First-principles data

## LiMg2Tl [Fm-3m], holes
r2SCAN + spin-orbit coupling results
remark: The undoped crystal's own electrons and holes change the coefficient by 10 μV/K or more up to 10²¹ per cm³ at 300 K, up to 10²¹ at 600 K and up to 10²¹ at 900 K, and the second set's often at heavier doping and lower temperature too. Those values, of which some even have their sign reversed, hang on the overlap, and on giving electrons and holes the same relaxation time. r2SCAN can close a real gap. HSE06 gives these bands no gap
S (900 K, doping 1e+18 cm⁻³): -12 μV/K
S (900 K, doping 1e+19 cm⁻³): -12 μV/K
S (900 K, doping 1e+20 cm⁻³): -11 μV/K
S (900 K, doping 1e+21 cm⁻³): 0 μV/K

## Cr2MoSiO6 [P1], at 600 K
r2SCAN+U results
κ_L ∥ a (within one 100 nm grain): 3.8 W/(m·K)
lattice thermal conductivity along the b axis within a single 100 nm grain: 4.0 W/(m·K)
lattice thermal conductivity κ_L of an individual 100 nm crystallite along the c axis: 4.3 W/(m·K)

## AuAsSe [Pca21], at 600 K
r2SCAN+rVV10 results
κ_L ∥ a (within one 100 nm grain): 0.41 W/(m·K)
lattice thermal conductivity along the b axis within a single 100 nm grain: 3.9 W/(m·K)
lattice thermal conductivity κ_L of an individual 100 nm crystallite along the c axis: 3.2 W/(m·K)

## AgAlSeS [Cc]
DFT-r2SCAN results
atomic volume: 22.8 A^3/atom